Calculated properties

compound	system	theory	remark	result
amorphous SiO2 with 4.1 OH per nm², carrying the product of O-H* + Ru(dmpd)2 → O-Ru(dmpd)* + Hdmpd	reaction Ru(dmpd)* + H2 → RuH* + Hdmpd, 1.45 nm² cell, gas at 10 Pa	transition-state theory on HSE06-D3(BJ)//r²SCAN+rVV10	not checked against measurements; one patch of a glass that a learned potential made; the precursor's own reaction is doubtful; the slab has a lower form	E$_a$ for desorption of the gaseous product (Arrhenius, 250 °C) 2.52 eV; log10 k in s⁻¹ for the product desorption step at 250 °C -3.6
β-Si$_3$N$_4$(0001) with 6.0 OH/nm² and 6.0 NH/nm²	reaction Ru(tmm)(CO)3 → Ru(tmm)(CO)2* + CO (Ru(tmm)(CO)3 = tricarbonyl(trimethylenemethane)ruthenium), cell footprint 1.50 nm², gas pressure set to 10 Pa	transition-state theory on r²SCAN+rVV10	not checked against measurements; the slab has a lower form; with estimated vibrations	E$_a$ for desorption of the gaseous product (Arrhenius, 250 °C) 0.19 eV; log10 of the pre-exponential of the product desorption step in s⁻¹ at 250 °C 13.5; log10 k in s⁻¹ for the product desorption step at 250 °C 11.7
amorphous HfO$_2$ with 6.7 OH/nm²	reaction O-H* + SiMe3(OMe) → O-SiMe3* + MeOH (SiMe3(OMe) = methoxytrimethylsilane), cell footprint 1.19 nm², gas pressure set to 10 Pa	transition-state theory on optB88-vdW//r²SCAN+rVV10	not checked against measurements; one patch of a glass that a learned potential made	E$_a$ for desorption of the gaseous product (Arrhenius, 250 °C) 0.64 eV; log10 k in s⁻¹ for the product desorption step at 250 °C 12.1